Calculated properties

Bi₂Al₄O₉ (Pbam), ion: Cu, by: interstitial, directions: 1 | r2SCAN (on a learned potential's structures, which DFT didn't relax again where its forces were small, with any size correction from that potential's own relaxations) | copper interstitial migration energy along the most favorable pathway: 1.139 eV
Mg₇SiN₆ (Ibam) | r2SCAN (on a learned potential's structures, which DFT didn't relax again where its forces were small, with any size correction from that potential's own relaxations) | copper interstitial migration energy along the most favorable pathway: 0.919 eV
BaNiO₂ (Cmcm) | r2SCAN+U (on a learned potential's structures, which DFT didn't relax again where its forces were small, with any size correction from that potential's own relaxations) (remark: here with no correction for the supercell's size) | copper interstitial migration energy along the most favorable pathway: 0.522 eV
Ca₃ScGaSi₃O₁₂ (Ia3̄) | r2SCAN+U (on a learned potential's structures, which DFT didn't relax again where its forces were small, with any size correction from that potential's own relaxations) | copper interstitial migration energy along the most favorable pathway: 1.23 eV
Ba₃Zr₂O₇ (I4/mmm) | r2SCAN (on a learned potential's structures, which DFT didn't relax again where its forces were small, with any size correction from that potential's own relaxations) (remark: here with no correction for the supercell's size) | copper interstitial migration energy along the most favorable pathway: 0.483 eV
LiInSi₂O₆ clinopyroxene | r2SCAN (on a learned potential's structures, which DFT didn't relax again where its forces were small, with any size correction from that potential's own relaxations) | copper interstitial migration energy along the most favorable pathway: 0.846 eV
monoclinic perovskite BiMnO₃ (C2/c) | r2SCAN+U (on a learned potential's structures, which DFT didn't relax again where its forces were small, with any size correction from that potential's own relaxations) | copper interstitial migration energy along the most favorable pathway: 0.925 eV
Ca₆TiO₈ (Fm3̄m) | r2SCAN+U (on a learned potential's structures, which DFT didn't relax again where its forces were small, with any size correction from that potential's own relaxations) | copper interstitial migration energy along the most favorable pathway: 3.302 eV
RbB3O5 (P212121) | r2SCAN (on a learned potential's structures, which DFT didn't relax again where its forces were small, with any size correction from that potential's own relaxations) (remark: here with no correction for the supercell's size) | copper interstitial migration energy along the most favorable pathway: 1.02 eV
BaSi₂O₅ (Pnma) | r2SCAN (on a learned potential's structures, which DFT didn't relax again where its forces were small, with any size correction from that potential's own relaxations) (remark: here with no correction for the supercell's size) | copper interstitial migration energy along the most favorable pathway: 0.477 eV
CaMgGeO₄ olivine | r2SCAN (on a learned potential's structures, which DFT didn't relax again where its forces were small, with any size correction from that potential's own relaxations) | copper interstitial migration energy along the most favorable pathway: 0.704 eV
Tm₂GeO₅ (Pnma) | r2SCAN (on a learned potential's structures, which DFT didn't relax again where its forces were small, with any size correction from that potential's own relaxations) | copper interstitial migration energy along the most favorable pathway: 0.133 eV
scheelite-type SrMoO₄ (I4₁/a), ion: Cu, by: interstitial, directions: 1 | r2SCAN (on a learned potential's structures, which DFT didn't relax again where its forces were small, with any size correction from that potential's own relaxations) | copper interstitial migration energy along the most favorable pathway: 0.894 eV
La₂Zn₂O₅ (Pnma) | r2SCAN (on a learned potential's structures, which DFT didn't relax again where its forces were small, with any size correction from that potential's own relaxations) | copper interstitial migration energy along the most favorable pathway: 0.532 eV
NaTbO₂ (I4₁/amd) | r2SCAN (on a learned potential's structures, which DFT didn't relax again where its forces were small, with any size correction from that potential's own relaxations) | copper interstitial migration energy along the most favorable pathway: 0.561 eV
Sc₂GeO₅ (C2/c) | r2SCAN (on a learned potential's structures, which DFT didn't relax again where its forces were small, with any size correction from that potential's own relaxations) | copper interstitial migration energy along the most favorable pathway: 0.984 eV
scrutinyite (PbO₂), ion: Cu, by: interstitial, directions: 1 | r2SCAN (on a learned potential's structures, which DFT didn't relax again where its forces were small, with any size correction from that potential's own relaxations) (remark: here with no correction for the supercell's size) | copper interstitial migration energy along the most favorable pathway: 0.47 eV
Gd₄Ga₂O₉ (P2₁/c) | r2SCAN (on a learned potential's structures, which DFT didn't relax again where its forces were small, with any size correction from that potential's own relaxations) | copper interstitial migration energy along the most favorable pathway: 0.742 eV
MgB2O4 (P21/c), ion: Cu, by: interstitial, directions: 1 | r2SCAN (on a learned potential's structures, which DFT didn't relax again where its forces were small, with any size correction from that potential's own relaxations) | copper interstitial migration energy along the most favorable pathway: 2.069 eV
Tm₃Al₅O₁₂ (Ia3̄d) | r2SCAN (on a learned potential's structures, which DFT didn't relax again where its forces were small, with any size correction from that potential's own relaxations) | copper interstitial migration energy along the most favorable pathway: 0.531 eV
Ti2TaC2 (C2/c), ion: Cu, by: interstitial, directions: 1 | r2SCAN (on a learned potential's structures, which DFT didn't relax again where its forces were small, with any size correction from that potential's own relaxations) | copper interstitial migration energy along the most favorable pathway: 1.21 eV
MnAlSiO₅ (Pnma), ion: Cu, by: interstitial, directions: 1 | r2SCAN+U (on a learned potential's structures, which DFT didn't relax again where its forces were small, with any size correction from that potential's own relaxations) | copper interstitial migration energy along the most favorable pathway: 0.815 eV
Gd3GaO6 (Cmc21) | r2SCAN (on a learned potential's structures, which DFT didn't relax again where its forces were small, with any size correction from that potential's own relaxations) | copper interstitial migration energy along the most favorable pathway: 0.564 eV
fergusonite LaNbO₄, ion: Cu, by: interstitial, directions: 1 | r2SCAN (on a learned potential's structures, which DFT didn't relax again where its forces were small, with any size correction from that potential's own relaxations) | copper interstitial migration energy along the most favorable pathway: 0.373 eV